Calculated properties

Task: estimate the PBE0-D3(BJ)//ωB97X-D3(BJ) result for the gas-phase dissociative electron attachment e⁻ + AsH2(OSiMe3) → AsH2⁻ + OSiMe3 (remark: not checked against measurements).
Answer: 0 K thermochemical limit for the reaction 2.13 eV

Q: What does ωB97M-V//ωB97X-D3(BJ) give for the gas-phase dissociative ionization e⁻ + TiCpMe3 → TiCpMe2⁺ + CH3 + 2 e⁻ (remark: not checked against measurements)?
A: The 0 K thermochemical limit for the reaction is 9.05 eV.

Q: What does PBE0-D3(BJ)//ωB97X-D3(BJ) give for the gas-phase dissociative ionization e⁻ + Mo(MeCp) → Mo⁺ + MeCp + 2 e⁻ (remark: not checked against measurements)?
A: The 0 K thermochemical limit for the reaction is 9.27 eV.

Q: What does r²SCAN-D4//ωB97X-D3(BJ) give for electron-impact ion-pair formation from gas-phase C4H2 yielding CHCC⁺ and CH⁻ (parent molecule: butadiyne) (remark: not checked against measurements)?
A: The 0 K thermochemical limit for the reaction is 16.66 eV.

Task: estimate the ωB97M-V//ωB97X-D3(BJ) result for the gas-phase dissociative ionization e⁻ + MoCpH(CO)3 → MoCp(CO)3 + H⁺ + 2 e⁻ (remark: not checked against measurements).
Answer: 0 K thermochemical limit for the reaction 16.30 eV

Q: What does CCSD(T)//ωB97X-D3(BJ) give for the gas-phase dissociative ionization e⁻ + BMeBr2 → BBr2 + CH3⁺ + 2 e⁻ (remark: not checked against measurements)?
A: The 0 K thermochemical limit for the reaction is 14.24 eV.

Task: estimate the r²SCAN-D4//ωB97X-D3(BJ) result for the gas-phase ion-pair formation e⁻ + SiH3(hmds) → SiH3⁻ + hmds⁺ (rearranged) + e⁻ (hmds: bis(trimethylsilyl)amido) (remark: not checked against measurements).
Answer: 0 K thermochemical limit for the reaction 8.72 eV

Q: What does r²SCAN-D4//ωB97X-D3(BJ) give for gas-phase formation of a rearranged OAc⁺ ion via e⁻ + Ni(OAc)2 → Ni(OAc) + OAc⁺ + 2e⁻ (remark: not checked against measurements; a ground state's spin is unsure)?
A: The 0 K thermochemical limit for the reaction is 12.19 eV.

Q: What does ωB97M-V//ωB97X-D3(BJ) give for the gas-phase dissociative ionization e⁻ + CF3OCH3 → CF3O⁺ (much stretched) + CH3 + 2 e⁻ (parent molecule: methyl trifluoromethyl ether) (remark: DFT may falsely share the charge between the ion's pieces)?
A: The 0 K thermochemical limit for the reaction is 16.88 eV.

Task: estimate the B2GP-PLYP-D3(BJ)//ωB97X-D3(BJ) result for the gas-phase dissociative electron attachment e⁻ + HfCl4(OMe2) → HfCl3(OMe2) + Cl⁻ (remark: not checked against measurements).
Answer: 0 K thermochemical limit for the reaction 1.67 eV

Task: estimate the r²SCAN-D4//ωB97X-D3(BJ) result for the gas-phase dissociative electron attachment e⁻ + HfO(OH)2 → Hf(OH)2⁻ + O (remark: not checked against measurements).
Answer: 0 K thermochemical limit for the reaction 6.94 eV

Task: estimate the r²SCAN-D4//ωB97X-D3(BJ) result for the gas-phase dissociative electron attachment e⁻ + In(C5Me5)Me2 → In(C5Me5)Me + CH3⁻ (remark: not checked against measurements).
Answer: 0 K thermochemical limit for the reaction 2.27 eV

Q: What does r²SCAN-D4//ωB97X-D3(BJ) give for electron-impact cracking of Ru(OAc)3 gas to Ru(OAc)2⁺ + OAc + 2e⁻ (remark: not checked against measurements)?
A: The 0 K thermochemical limit for the reaction is 10.89 eV.

Q: What does B2GP-PLYP-D3(BJ)//ωB97X-D3(BJ) give for the gas-phase dissociative ionization e⁻ + SnMe3I → SnMe3⁺ + I + 2 e⁻ (remark: not checked against measurements)?
A: The 0 K thermochemical limit for the reaction is 9.40 eV.

Q: What does r²SCAN-D4//ωB97X-D3(BJ) give for the gas-phase dissociative ionization e⁻ + Si(iBu)F3 → Si(iBu)F2 + F⁺ + 2 e⁻ (remark: not checked against measurements)?
A: The 0 K thermochemical limit for the reaction is 24.41 eV.

Q: What does r²SCAN-D4//ωB97X-D3(BJ) give for the gas-phase dissociative electron attachment e⁻ + GeCl2(NHMe2) → GeCl(NHMe2) + Cl⁻ (remark: not checked against measurements)?
A: The 0 K thermochemical limit for the reaction is 0.61 eV.

Task: estimate the ωB97M-V//ωB97X-D3(BJ) result for the gas-phase dissociative electron attachment e⁻ + SiH2(nPr) → SiH(nPr)⁻ + H (remark: not checked against measurements).
Answer: 0 K thermochemical limit for the reaction 2.08 eV

Q: What does r²SCAN-D4//ωB97X-D3(BJ) give for the gas-phase dissociative electron attachment e⁻ + RhMe2 → RhMe + CH3⁻ (remark: not checked against measurements; a ground state's spin is unsure)?
A: The 0 K thermochemical limit for the reaction is 2.49 eV.

Q: What does ωB97M-V//ωB97X-D3(BJ) give for the gas-phase ion-pair formation e⁻ + TeMe(NCO) → TeMe⁺ + NCO⁻ + e⁻ (remark: not checked against measurements)?
A: The 0 K thermochemical limit for the reaction is 7.39 eV.

Q: What does PBE0-D3(BJ)//ωB97X-D3(BJ) give for the gas-phase ion-pair formation e⁻ + Ru(CO)4(NMe3) → Ru(CO)4⁻ + NMe3⁺ + e⁻ (remark: not checked against measurements)?
A: The 0 K thermochemical limit for the reaction is 6.65 eV.

Task: estimate the PBE0-D3(BJ)//ωB97X-D3(BJ) result for the gas-phase ion-pair formation e⁻ + Me2NNH2 → CH3NNH2⁺ + CH3⁻ + e⁻ (parent molecule: 1,1-dimethylhydrazine) (remark: not checked against measurements).
Answer: 0 K thermochemical limit for the reaction 9.71 eV

Q: What does ωB97M-V//ωB97X-D3(BJ) give for the electron-attachment-induced fragmentation of vapor-phase Si(O)H into SiO⁻ and neutral H (remark: not checked against measurements)?
A: The 0 K thermochemical limit for the reaction is 0.82 eV.

Q: What does r²SCAN-D4//ωB97X-D3(BJ) give for the gas-phase dissociative ionization e⁻ + TaCl4(dmp) → TaCl3(dmp) + Cl⁺ + 2 e⁻ (dmp: 3-dimethylaminopropyl) (remark: not checked against measurements)?
A: The 0 K thermochemical limit for the reaction is 17.00 eV.

Task: estimate the CCSD(T)//ωB97X-D3(BJ) result for the polar dissociation of an isolated AsF3 molecule to AsF2⁺ and F⁻ by electron impact (remark: not checked against measurements).
Answer: 0 K thermochemical limit for the reaction 10.72 eV